At the DFT-HSE06 level, Zr₄Sr₃BaO₁₂ (No. 123) shows a computed band gap of 4.77 eV.

At the DFT-HSE06 level, Rb2TcBr4Cl2 (I4/mmm) shows a computed band gap of 2.69 eV.